We ran r²SCAN on CaIn2S4 (R-3m) and found that its enthalpy of formation is -1.22 eV/atom.